DFT results

Q: What does r2SCAN+rVV10 give for Ca2LaInN in P4/mmm?
A: The unscreened Drude plasma frequency ħω_p is 2.96 eV, the lowest principal unscreened plasma frequency is 2.91 eV, the energy of the lowest plasmon mode is 10.28 eV, the solar absorptivity of the opaque material is 61 %, the light transmittance τv of a 10 nm layer is 39 % and the energy width ΔE of the hyperbolic window is 0.00 eV.

Task: estimate the DFT-r2SCAN result for HfPt2Ag in I4/mmm.
Answer: unscreened Drude plasma frequency ħω_p 4.92 eV, lowest principal unscreened plasma frequency 4.22 eV, energy of the lowest plasmon mode 13.26 eV, interband threshold energy Eib 0.87 eV, solar absorptivity of the opaque material 47 % and light transmittance τv of a 10 nm layer 20 %

Task: estimate the DFT-r2SCAN result for Ca3Zn2Ge4 in C2/m.
Answer: unscreened Drude plasma frequency ħω_p 2.86 eV, lowest principal unscreened plasma frequency 1.92 eV, energy of the lowest plasmon mode 14.10 eV, solar absorptivity of the opaque material 53 %, light transmittance τv of a 10 nm layer 22 % and energy width ΔE of the hyperbolic window 0.00 eV

Task: estimate the DFT-r2SCAN result for Sr2Au3Ga4Al in P-4m2.
Answer: unscreened Drude plasma frequency ħω_p 5.25 eV, lowest principal unscreened plasma frequency 4.12 eV, energy of the lowest plasmon mode 12.72 eV, plasmonic FOM (−Re ε/Im ε) at 633 nm 0.28, solar absorptivity of the opaque material 35 % and light transmittance τv of a 10 nm layer 25 %

Q: What does DFT-r2SCAN give for SrAu4In5 in C2/m?
A: The unscreened Drude plasma frequency ħω_p is 4.54 eV, the lowest principal unscreened plasma frequency is 3.27 eV, the energy of the lowest plasmon mode is 10.33 eV, the plasmonic FOM (−Re ε/Im ε) at 633 nm is 0.53, the solar absorptivity of the opaque material is 31 % and the light transmittance τv of a 10 nm layer is 22 %.

Q: What does DFT-r2SCAN give for SrNi2Ga9 in P6/mmm?
A: The unscreened Drude plasma frequency ħω_p is 4.44 eV, the lowest principal unscreened plasma frequency is 4.33 eV, the energy of the lowest plasmon mode is 13.99 eV, the plasmonic FOM (−Re ε/Im ε) at 633 nm is 0.45, the solar absorptivity of the opaque material is 32 % and the light transmittance τv of a 10 nm layer is 13 %.

Task: estimate the DFT-r2SCAN result for YAuZn11 in C2/m.
Answer: unscreened Drude plasma frequency ħω_p 5.71 eV, lowest principal unscreened plasma frequency 5.01 eV, energy of the lowest plasmon mode 12.17 eV, plasmonic FOM (−Re ε/Im ε) at 633 nm 0.33, solar absorptivity of the opaque material 30 % and light transmittance τv of a 10 nm layer 17 %

Task: estimate the DFT-r2SCAN result for MgZn in Cmcm.
Answer: unscreened Drude plasma frequency ħω_p 7.61 eV, lowest principal unscreened plasma frequency 6.28 eV, energy of the lowest plasmon mode 11.66 eV, plasmonic FOM (−Re ε/Im ε) at 633 nm 0.84, solar absorptivity of the opaque material 21 % and light transmittance τv of a 10 nm layer 11 %